DFT results

Calculations on the homogeneous gas-phase protolytic reaction between HfI₄ and CH₃SH producing Hf(CH₃S)I₃ and HI with ωB97X-D3(BJ) yield a Hf-S distance (new bond, first product) of 2.36 Å, a first-product Mayer bond order for the newly created Hf–S bond of 1.24, a Hirshfeld atomic charge of hafnium in product 1 of 0.41 e, a r(H–I) for the bond formed in the second product of 1.61 Å and a Mayer bond order between the newly bonded H and I atoms in the second product of 0.99.